Within r2SCAN meta-GGA, a Ga atom (with a share of the trapped electrons; neighbours O at 1.84, 1.88 and 2.14 Å; nearest metal Ga at 2.56 Å; 1.49 Å from the defect) at an O vacancy holding one H (charge -1; as H on metal; the missing O was bonded to 3 Ga; nearest metals Ga at 1.5 Å, Ga at 1.9 Å, Ga at 2.0 Å, Zn at 2.5 Å and Zn at 3.4 Å) in amorphous Ga-Zn-O with Ga:Zn = 1:2 (remark: such values missed their lab check; a learned potential made the glass; it may ionize in a larger cell; metals trap two of the electrons, and in HSE06 such forms are almost never as stable as charge +1) is found to have a quadrupole coupling C_Q of ⁷¹Ga of 36.9 MHz and a field-gradient asymmetry η of 0.56.

A Ga atom (bonded to 4 O; 2.84 Å from the defect) at an O vacancy (charge +2; the missing O was bonded to 1 In and 2 Ga; nearest metals Ga at 2.2 Å, Ga at 2.3 Å, In at 2.5 Å, Ga at 2.8 Å and Ga at 3.6 Å) in amorphous In-Ga-O with In:Ga = 1:1 was studied in r2SCAN meta-GGA (remark: such values missed their lab check; a learned potential made the glass), where its quadrupole coupling C_Q of ⁷¹Ga equals 8.0 MHz and its field-gradient asymmetry η equals 0.74.

A Ga atom (bonded to 6 O at 1.87 to 2.22 Å) in a-Ga2O3 (pristine, quenched model 8) was studied in HSE06 on r2SCAN geometries (remark: such values missed their lab check; a learned potential made the glass), where its quadrupole coupling C_Q of ⁷¹Ga equals 9.3 MHz.

A Ga atom (bonded to 4 O; 3.86 Å from the defect) at interstitial H (charge -1; as H on metal; nearest metals Zn at 1.7 Å, Ga at 1.8 Å, Zn at 3.1 Å, Zn at 3.2 Å and Ga at 3.2 Å) in amorphous Ga-Zn-O with Ga:Zn = 1:1 was studied in r2SCAN meta-GGA (remark: such values missed their lab check; a learned potential made the glass; usually not the lowest form at this charge), where its quadrupole coupling C_Q of ⁷¹Ga equals -24.2 MHz and its field-gradient asymmetry η equals 0.31.

Within LAK on r2SCAN geometries, a Ga atom (bonded to 4 O; 2.31 Å from the defect) at interstitial H (charge -1; as H on metal; nearest metals In at 1.9 Å, In at 2.1 Å, Ga at 2.3 Å, Ga at 2.6 Å and In at 2.8 Å) in amorphous In-Ga-Zn-O (In:Ga:Zn = 10:1:1) (remark: such values missed their lab check; a learned potential made the glass; usually not the lowest form at this charge) is found to have a quadrupole coupling C_Q of ⁷¹Ga of 14.7 MHz.

Within HSE06 on r2SCAN geometries, a Ga atom (bonded to 5 O; 3.58 Å from the defect) at interstitial H (charge -1; as H on metal; nearest metals In at 1.9 Å, In at 2.3 Å, Ga at 3.0 Å, Ga at 3.1 Å and In at 3.2 Å) in amorphous In-Ga-O with In:Ga = 2:1 (remark: such values missed their lab check; a learned potential made the glass; usually not the lowest form at this charge) is found to have a quadrupole coupling C_Q of ⁷¹Ga of 14.4 MHz.

Within HSE06 on r2SCAN geometries, a Ga atom (bonded to 4 O; 2.62 Å from the defect) at interstitial H (charge +1; as a hydroxyl; nearest metals Ga at 2.4 Å, Ga at 2.5 Å, Ga at 2.6 Å, Ga at 2.8 Å and Ga at 3.1 Å) in amorphous In-Ga-O with In:Ga = 1:5 (remark: such values missed their lab check; a learned potential made the glass; includes a lasting rearrangement of the glass) is found to have a quadrupole coupling C_Q of ⁷¹Ga of -9.2 MHz.

A Ga atom (bonded to 4 O at 1.85 to 1.87 Å) in amorphous In-Ga-Zn-O (In:Ga:Zn = 1:3:6) (pristine, quenched model 8) was studied in HSE06 on r2SCAN geometries (remark: such values missed their lab check; a learned potential made the glass; the sign means little, as η is near 1), where its quadrupole coupling C_Q of ⁷¹Ga equals 9.6 MHz.

A Ga atom (bonded to 4 O; 3.77 Å from the defect) at an O vacancy (charge +2; the missing O was bonded to 2 Ga and 1 Zn; nearest metals Ga at 2.0 Å, Ga at 2.3 Å, Zn at 2.5 Å, Ga at 3.1 Å and Ga at 3.4 Å) in amorphous Ga-Zn-O with Ga:Zn = 2:1 was studied in r2SCAN meta-GGA (remark: such values missed their lab check; a learned potential made the glass; includes a lasting rearrangement of the glass; the sign means little, as η is near 1), where its quadrupole coupling C_Q of ⁷¹Ga equals 20.3 MHz and its field-gradient asymmetry η equals 0.94.

Within HSE06 on r2SCAN geometries, a Ga atom (bonded to 4 O at 1.83 to 1.89 Å) (the higher in coupling of 2 such) in amorphous In-Ga-Zn-O (In:Ga:Zn = 1:4:1) (pristine, quenched model 3) (remark: such values missed their lab check; a learned potential made the glass) is found to have a quadrupole coupling C_Q of ⁷¹Ga of -13.1 MHz.

Within r2SCAN meta-GGA, a Ga atom (bonded to 5 O; 3.93 Å from the defect) (the lower in coupling of 2 such) at an O vacancy holding one H (charge +1; as H on metal; the missing O was bonded to 2 Ga and 1 Zn; nearest metals Ga at 1.7 Å, Ga at 1.7 Å, Zn at 2.6 Å, Ga at 3.5 Å and Zn at 3.5 Å) in amorphous In-Ga-Zn-O (In:Ga:Zn = 2:3:1) (remark: such values missed their lab check; a learned potential made the glass; includes a lasting rearrangement of the glass) is found to have a quadrupole coupling C_Q of ⁷¹Ga of -22.6 MHz and a field-gradient asymmetry η of 0.42.

Within r2SCAN meta-GGA, a Ga atom (bonded to 4 O at 1.76 to 1.95 Å) in amorphous In-Ga-O with In:Ga = 1:2 (pristine, quenched model 4) (remark: such values missed their lab check; a learned potential made the glass) is found to have a quadrupole coupling C_Q of ⁷¹Ga of 23.2 MHz and a field-gradient asymmetry η of 0.39.

A Ga atom (bonded to 4 O; 3.78 Å from the defect) at an O vacancy holding one H (charge -1; as H on metal; the missing O was bonded to 1 In, 1 Ga and 1 Zn; nearest metals Ga at 1.6 Å, In at 1.9 Å, Zn at 1.9 Å, Ga at 3.2 Å and In at 3.5 Å) in a-InGaZnO4 (cooling rate 3 K/ps) was studied in HSE06 on r2SCAN geometries (remark: such values missed their lab check; a learned potential made the glass; metals trap two of the electrons, and in HSE06 such forms are almost never as stable as charge +1; includes a lasting rearrangement of the glass), where its quadrupole coupling C_Q of ⁷¹Ga equals 25.3 MHz.

A Ga atom (bonded to 4 O at 1.83 to 1.87 Å) in amorphous In-Ga-O with In:Ga = 3:1 (pristine, quenched model 5) was studied in HSE06 on r2SCAN geometries (remark: such values missed their lab check; a learned potential made the glass), where its quadrupole coupling C_Q of ⁷¹Ga equals 12.7 MHz.

A Ga atom (bonded to 4 O at 1.80 to 1.90 Å) in amorphous Ga-Zn-O with Ga:Zn = 5:1 (pristine, quenched model 8) was studied in HSE06 on r2SCAN geometries (remark: such values missed their lab check; a learned potential made the glass), where its quadrupole coupling C_Q of ⁷¹Ga equals -12.8 MHz.

Within r2SCAN meta-GGA, a Ga atom (bonded to 5 O; 3.39 Å from the defect) at an O vacancy with one H 3.5 Å away (charge -1; as H on metal; the missing O was bonded to 1 In and 2 Ga; the metals nearest to the vacant site are In at 1.5 Å, Ga at 1.7 Å, In at 2.6 Å, Ga at 2.9 Å and Ga at 3.2 Å) in amorphous In-Ga-Zn-O (In:Ga:Zn = 1:2:1) (remark: such values missed their lab check; a learned potential made the glass; metals trap two of the electrons, and in HSE06 such forms are almost never as stable as charge +1) is found to have a quadrupole coupling C_Q of ⁷¹Ga of 16.3 MHz and a field-gradient asymmetry η of 0.81.